Calculated properties

With TM, we obtain for Ta$_5$HfC$_6$ (P$\bar{3}$m1) a density of states within about 0.4 eV of the Fermi level of 0.296 states/eV per atom.
Calculations on Zn substituting for Fe (site 2 of 2) in Fe4Pt5Ni (P4/mmm) (25% Zn) with DFT (LDA) yield a density of states within about 0.4 eV of the Fermi level of 1.806 states/eV per atom, a net spin moment of the cell of 0.078 μB and a largest spin moment on one atom of 0.065 μB.